Computed values

r2SCAN meta-GGA run on Y2Cu4InGa3 in P-4m2 finished: shortest Cu–Ga distance = 2.35 angstrom, shortest Cu–In distance = 2.56 angstrom, shortest Y–Ga distance = 3.15 angstrom
r2SCAN meta-GGA run on CaHf2Pd9 in P4/mmm, tetragonal (remark: metallic, and in good metals electrons carry most of the heat) finished: B/G = 2.16, longitudinal speed of sound = 4.65 km/s, vt = 2.49 km/s, average elastic wave velocity vm = 2.78 km/s, ΘD = 327 K, κ_min = 0.84 W m-1 K-1
r2SCAN meta-GGA run on ZrGaAl in Pnma, orthorhombic finished: (ρλ)_max (worst transport axis) = 52.1 ×10⁻¹⁶ Ω m²
r2SCAN + SOC run on RbGeClF2 in P21/m, monoclinic finished: valence-band spin splitting = 0.00 meV, linear spin-splitting coefficient for holes = 0.00 eV Å, conduction-band spin splitting = 0.00 meV, SOC-induced spin-splitting parameter α (conduction band) = 0.00 eV Å